According to r2SCAN+D3(BJ)-ATM, tetragonal LaAuO(101) surface (No. 129) (3.5 Å thick) has a surface energy σ of 0.9 J/m^2.
At the HSE06 hybrid DFT level, the (010) surface of MgLa2PtO6 (P21/c) (11.3 Å film) shows a surface energy σ of 1.5 J/m^2.
At the WC level, monoclinic SnBiSe3(010) surface (No. 11) (6.0 Å thick) (remark: doubtful: it includes the strain energy of another functional's geometry) shows a surface energy σ of 0.5 J/m^2.
According to r2SCAN+D3(BJ), hexagonal Nb4C2SiGe(11-20) surface (No. 187) (6.4 Å thick) has a surface energy σ of 2.8 J/m^2.
At the r2SCAN meta-GGA level, the (010) surface of MgPt2Si2 (C2/m) (13.7 Å film) shows a surface energy σ of 2.1 J/m^2.
According to DFT (PBEsol), cubic PtCuAl(110) surface (No. 216) (10.2 Å thick) has a surface energy σ of 1.4 J/m^2.
At the PET-OMAD-S (machine-learned potential) level, the (100) surface of Y4N3 (I4/mmm) (7.3 Å film) shows a surface energy σ of 0.9 J/m^2.
At the DFT (PBEsol) level, hexagonal AlTiSiN(11-20) surface (No. 186) (7.1 Å thick) (remark: doubtful: the cells may differ in a second way, such as a distortion that only some of them made, so their differences needn't come from the stated change) shows a surface energy σ of 1.0 J/m^2.
At the r2SCAN+SOC level, tetragonal Ba2SrMg(110) surface (No. 99) (6.0 Å thick) (remark: doubtful: it includes the strain energy of another functional's geometry) shows a surface energy σ of 0.4 J/m^2.
At the vdW-DF3-opt1 level, orthorhombic WRhPt(100) surface (No. 44) (6.8 Å thick) (remark: doubtful: it includes the strain energy of another functional's geometry) shows a surface energy σ of 3.0 J/m^2.
At the PET-OMat-S (machine-learned potential) level, tetragonal YNbSi(100) surface (No. 139) (5.9 Å thick) shows a surface energy σ of 1.7 J/m^2.
At the r2SCAN meta-GGA level, tetragonal CaRuRhC2(100) surface (No. 119) (7.4 Å thick) shows a surface energy σ of 1.4 J/m^2.
According to HSE06 hybrid DFT, tetragonal Y3Au2Zn(110) surface (No. 123) (7.5 Å thick) (remark: doubtful: it includes the strain energy of another functional's geometry) has a surface energy σ of 1.1 J/m^2.
At the r2SCAN+D3(BJ) level, hexagonal MgZnGa(11-20) surface (No. 187) (10.8 Å thick) shows a surface energy σ of 1.1 J/m^2.
At the DFT (PBEsol) level, the (001) surface of Cr2ZrS4 (C2/m) (10.8 Å film) shows a surface energy σ of 0.4 J/m^2.
At the HSE06 hybrid DFT level, tetragonal La2Pt2Au(101) surface (No. 127) (12.1 Å thick) (remark: doubtful: it includes the strain energy of another functional's geometry) shows a surface energy σ of 1.1 J/m^2.